Calculated properties

compound; space group; system; functional; work function Φ [eV]
SrPdSi; P63/mmc; (10-12) surface; r2SCAN; 3.43